r2SCAN meta-GGA gives Ni3InSnS2 in #166 (under biaxial strain of +0.75% in the (0001) plane) a theoretical bandgap of 0.00 eV. r2SCAN meta-GGA predicts that AgAu5Ga2Bi2 in #156 (remark: doubtful: it includes the strain energy of another functional's geometry) has an E_form of 0.03 eV per atom. MEAM (force field) gives CoCu in #221 (pressure: 10 GPa) a volume of 11.0 Å3/atom. r2SCAN meta-GGA gives AuNiO2 in #15 (at the lattice parameters of AgNiO2) an average nearest-neighbour interatomic distance of 1.941 Å and an Au-site bond length averaged over the 2 nearest neighbours of 2.059 Å. DFT (PBEsol) predicts that Pb6CdSnTe8 in #10 has an E_form of -0.34 eV per atom. DFT (PBEsol) predicts that RbYbSe2 in P63/mmc has a crystallographic density Dx of 6.045 g/cc, an average nearest-neighbour interatomic distance of 2.956 Å, a lattice constant a of 4.101 Å, a c of 15.71 Å and a Rb-site bond length averaged over the 6 nearest neighbours of 3.371 Å. HSE06 hybrid DFT gives NaCdCl3 in #148 a theoretical lowest direct band-gap energy E_dir of 5.350 eV. r²SCAN+rVV10 predicts that ordered Ga0.5Al0.5Te in #187 has a direction-averaged hole mass mh (harmonic mean) of 0.306 m_e. HSE12s gives Rh3IrAl4 in #123 (pressure: 5 GPa) a DOS within ~0.2 eV of EF of 0.158 states/eV per atom. DFT (PBEsol) predicts that K2SnF6 in #225 has a volume of 16.8 Å3/atom. PET-MAD-S 1.6 (machine-learned potential) gives Cs3Ag2Cl3IBr in #119 a volume of 39.3 Å3/atom. MACE-MPA-0 (machine-learned potential) predicts that GdAgOTe in P4/nmm has a lowest Γ-point phonon frequency excluding acoustic modes (imaginary reported as negative) of 39.60 cm⁻¹. PET-OMAD-S+D3(BJ) (machine-learned potential) predicts that willemite-type Zn2GeO4 (ε = -3% along [0001], all other strain components zero) has a lowest Γ-point phonon frequency excluding acoustic modes (imaginary reported as negative) of 46.99 cm⁻¹. rev-vdW-DF2 gives As4Se2S3 in #15 (ε = -3.6% along [100], all other strain components zero) a direction-averaged hole mass mh (harmonic mean) of 0.273 m_e, a median optical transition energy of 2.940 eV, an E_strain of 7.775 meV/atom and an applied uniaxial stress (σ > 0 for tension) of -2.852 GPa. r2SCAN meta-GGA gives Ga4AlP2As3 in #44 (under biaxial strain of -2.4% in the (010) plane) an onset energy of strong light absorption (abs. coeff. 10/μm) of 2.655 eV, a R at 589 nm of 31.95 %, a real part of the complex refractive index at 589 nm of 3.599, a real part of the complex refractive index at 193 nm of 1.564 and an extinction coefficient κ (λ = 193 nm) of 2.946. DFT-LDA gives C14H12Cl6Si2 in P-1 (at 1 GPa) (remark: doubtful) a direction-averaged hole mass mh (harmonic mean) of 5.389 m_e. GAM predicts that FeAu in Pm-3m (remark: not the ground state) has a magnetic moment of 1.58 μB/atom. r²SCAN+D3(BJ) gives C6H3F5O3Se in #2 (pressure: 1 GPa) (remark: doubtful: two programs disagree under rVV10) a volumetric strain of -5.448 %. DFT (PBEsol) gives Ba2LuBiO6 in #123 (ordered P4/mmm structure with 33% unlike-atom pairs) a volume of 15.6 Å3/atom. HSE06 hybrid DFT gives MgBeGe2P4 in I-4 a volume of 19.6 Å3/atom. DFT (PBEsol) predicts that CsVAs2S7 in C2 has an E_form of -0.44 eV per atom. PBEsol+SOC predicts that Rh5Ni in #164 has a magnetic moment of 0.11 μB/atom. PBEsol+SOC predicts that Cs2KTbCl6 in P4/mmm (P4/mmm order with 67% unlike pairs) has a magnetic moment of 0.59 μB/atom. PET-OMat-S+D3(BJ) (machine-learned potential) gives GaAl2As3 in #156 (under biaxial strain of +2.4% in the (0001) plane) a volume of 23.7 Å3/atom. DFT (PBEsol) predicts that Co2PtNi2Al5 in #38 has a magnetic moment of 0.03 μB/atom. DFT (PBEsol) predicts that Y4H11F in #8 has an E_form of -0.95 eV per atom. PET-MAD-S 1.6 (machine-learned potential) predicts that InMoN2 in #25 (remark: doubtful: it relaxed to a cell whose proportions differ from the given one's by over 8%; without LO-TO splitting) has a highest phonon wavenumber at q = 0 (without LO–TO splitting) of 644 cm⁻¹. r²SCAN+D3(BJ) predicts that CdI2-type HfTe2 (+1.6% strain applied along the [11-20] axis) has a DOS within ~0.2 eV of EF of 0.144 states/eV per atom, an E_strain of 1.725 meV/atom and an applied uniaxial stress (σ > 0 for tension) of 1.165 GPa. HSEsol predicts that VSn2TaO8 in #71 has a magnetic moment of 0.17 μB/atom. MACE-MPA-0 (machine-learned potential) predicts that NaLiRu2Se6 in #5 has a lowest Γ-point phonon frequency excluding acoustic modes (imaginary reported as negative) of 49.26 cm⁻¹. mTASK predicts that Mo3S3Se2Te in #8 has a theoretical bandgap of 1.20 eV. MEAM (force field) gives TiNi5 in #65 a lowest Γ-point phonon frequency excluding acoustic modes (imaginary reported as negative) of 150.8 cm⁻¹.